When Pb substituting for Mo (Pb_Mo) in 3R-MoS2 is calculated with r2SCAN+rVV10, the distance between Pb and its nearest neighbor S in the -1 charge state is 2.61 Å, the off-centre displacement of the Pb atom at charge -1 is 0.05 Å, the distance between Pb and its nearest neighbor S in the -2 charge state is 2.60 Å and the off-centre displacement of the Pb atom at charge -2 is 0.02 Å.